Computed values

Calculations on monoclinic InGa2Te3 (Cm, monoclinic) with HSE06+D3(BJ) yield a calculated smallest direct gap of 1.456 eV and a hole mass (harmonic mean over directions) of 0.339 m_e.
Calculations on a neutral H interstitial in MgCdZn4S6 (P3m1) (36-atom cell) with PBEsol (remark: doubtful: the moment doesn't fit the electron count, so bands are partly filled on this k-mesh) yield a net spin moment of the cell of 0.875 μB and a largest spin moment on one atom of 0.134 μB.
With HSE06, we obtain for the (11-20) surface plane of hexagonal Ni6In2SnSb (P-6m2, hexagonal) (d_slab = 4.1 Å) a density of states within about 0.2 eV of the Fermi level of 0.459 states/eV per atom.
Calculations on a germanium dopant on an arsenic site in monoclinic Sc3AsS2 (C2/m, monoclinic) (sublattice concentration 1/5) with PBEsol yield a substitution energy of 0.97 eV.
With HSE06, we obtain for neutral iron on the cobalt site (site 2 of 3) in orthorhombic FeCo5Ni12 (Cmmm, orthorhombic) (36 atoms per supercell) a density of states within about 0.4 eV of the Fermi level of 0.332 states/eV per atom, a spin polarisation near the Fermi level of -42.60 %, a net spin moment of the cell of 43.46 μB and a largest spin moment on one atom of 3.324 μB.
Calculations on cubic TiMnIrZn (F-43m, cubic) with PBEsol+SOC yield a calculated band gap of 0.00 eV.
Calculations on a (10-10) surface slab of Fe3Sn (~9 Å thick, outermost Sn replaced by Pb) with MS-PBEl yield a calculated band gap of 0.00 eV.
With PBEsol, we obtain for the (100) surface plane of tetragonal YNbSn (P4/nmm, tetragonal) (d_slab = 8.3 Å) a surface energy of 1.58 J/m2.
With LDA, we obtain for Sn substituting for Sb in Ga4GeSb2Te (I-42m) (1 in 10) (remark: doubtful: it includes the strain energy of another functional's geometry) a substitution energy of 0.58 eV.
With r2SCAN, we obtain for a strontium dopant on a barium site in triclinic barium zinc pyrophosphate (P-1, triclinic) (sublattice concentration 1/4) a substitution energy of 0.24 eV.
Calculations on a (10-10) film of YbAuSb (about 8 Å thick, with Pd for the outermost Au) with PBEsol (remark: doubtful) yield a work function of 4.54 eV.
With r2SCAN, we obtain for the (11-20) surface plane of hexagonal SrCuAs (P-6m2, hexagonal) (d_slab = 4.2 Å) a mean distance to the nearest neighbour of 2.521 Å, a distance between the film's outermost nuclei of 2.023 Å and a shortest distance between two atoms of 2.277 Å.
Calculations on a neutral Mg-on-Ba antisite in Ba2MgAg7 (P-4m2) (30-atom cell) with HISS yield a density of states within about 0.4 eV of the Fermi level of 0.328 states/eV per atom.
With AFQMC, we obtain for monoclinic AsSBr (P21/m, monoclinic) a cohesive energy of 2.747 eV/atom.
With PBEsol, we obtain for the (010) surface plane of orthorhombic LaYPt2 (Amm2, orthorhombic) (d_slab = 5.7 Å) a surface energy of 1.37 J/m2.
Calculations on a neutral Sn vacancy in HfSnO4 (I-4m2) (30-atom cell, from the pure elements) with SCAN (remark: doubtful: it includes the strain energy of another functional's geometry) yield a formation energy of 11.96 eV.
With rVV10, we obtain for monoclinic HfZrS2Se2 (Cm, monoclinic) a volume of 24.5 Å³/atom.
With rVV10, we obtain for an ultrathin sheet of rhombohedral In2TeS (R3m, rhombohedral) (layer number N = 1) a cleavage energy of 0.34 J/m2.
With PET-OMat-S (machine-learned potential), we obtain for tetragonal CaNi2Cu4 (I4/mmm, tetragonal) a volume of 13.7 Å³/atom.
With HSE06, we obtain for the (11-20) surface plane of rhombohedral K4BeP2 (R-3m, rhombohedral) (d_slab = 11.0 Å) an electron affinity of 1.78 eV.
With HSE06, we obtain for Pb substituting for Ta (site 1 of 2) in TiTa2WN4 (P3m1) (1 in 8) a substitution energy of 7.40 eV.
Calculations on orthorhombic Ta6WMo5 (Immm, orthorhombic) with BEEF-vdW yield a density of states within about 0.4 eV of the Fermi level of 0.774 states/eV per atom.
With PBE0@PBE, we obtain for the (11-20) surface plane of rhombohedral K4HgP2 (R-3m, rhombohedral) (d_slab = 8.4 Å) an electron affinity of 2.01 eV.
With r2SCAN, we obtain for orthorhombic Cu7PtAu (Imm2, orthorhombic) a density of 12.14 g/cm³, a mean distance to the nearest neighbour of 2.537 Å, a lattice constant a of 2.714 Å, a lattice constant b of 7.899 Å, a lattice constant c of 10.68 Å and a mean distance from Pt to its 12 nearest neighbours of 2.640 Å.
Calculations on the (001) surface plane of orthorhombic Sc3MnC3 (Cmcm, orthorhombic) (d_slab = 9.3 Å) with PBEsol yield a surface energy of 1.52 J/m2.
With HISS+SOC, we obtain for orthorhombic RbLi2Br3 (Immm, orthorhombic) a calculated band gap of 5.80 eV.
With PBEsol+D3(BJ), we obtain for neutral cadmium on the zinc site (site 2 of 2) in trigonal CdZn5O6 (P31m, trigonal) (36 atoms per supercell) a calculated widest gap near the Fermi level of 0.319 eV and a calculated gap between filled and empty levels of 0.319 eV.
Calculations on a neutral Zn-on-Ga antisite in Mg10Zn3Ga3 (P-62m) (32-atom cell) with TASK yield a density of states within about 0.4 eV of the Fermi level of 0.321 states/eV per atom.
With PBEsol, we obtain for a neutral Y vacancy (site 1 of 2) in Y3Cu4Si2 (C2/m) (27-atom cell) a density of states within about 0.4 eV of the Fermi level of 0.548 states/eV per atom.
Calculations on rhombohedral Mg2Pb3S4Se (R-3m, rhombohedral) with r2SCAN yield a calculated band gap of 0.68 eV.
With r2SCAN, we obtain for a germanium dopant on a tin site in orthorhombic SnZnCrSe4 (Imma, orthorhombic) (sublattice concentration 1/4) a substitution energy of 0.30 eV.
Calculations on a neutral missing phosphorus atom (next to 2 Al and 2 In) in tetragonal In2Al3P5 (I-4m2, tetragonal) (30-atom simulation cell, with respect to the elemental phases) with mBEEF yield a formation energy of 3.76 eV.